DFT-r2SCAN run on Al3Mo4V2C3 (C2/c) finished: energy of formation = -0.3 eV per atom